DFT results

Rh2EuAs2 [I4/mmm, no. 139] by r²SCAN => bulk modulus B<sub>0</sub> 85 GPa
OsWSi [F-43m] by r²SCAN+rVV10 => bulk modulus B<sub>0</sub> 262 GPa
PtLa<sub>2</sub>As<sub>2</sub> [P6<sub>3</sub>/mmc] by r²SCAN => bulk modulus B<sub>0</sub> 91 GPa
WLi<sub>2</sub>KO<sub>3</sub>F<sub>3</sub> [Immm] by r²SCAN+rVV10 => bulk modulus B<sub>0</sub> 55 GPa